First-principles data

At the a calculation of masses (PBEsol's bands fitted to HSE06's, with spin-orbit coupling) level, CuAlAsI (Pmm2) (carriers: holes) shows an assured HSE06 complexity factor for holes of 3.3 and a minimum vertical separation between the two highest valence bands near the VBM (HSE06) of 0.16 eV.